- PbLa2S4 (I-42d, tetragonal), sodium-for-lead substitution: the study of a defect in HSE06 (with r2SCAN's lattice and size correction) depth of the defect donor level from the conduction band edge (HSE06 hybrid functional) 2.00 eV, HSE06 defect acceptor level above the VBM 0.80 eV, ionisation energy of the defect's deepest level with respect to the nearer band edge (HSE06) 0.80 eV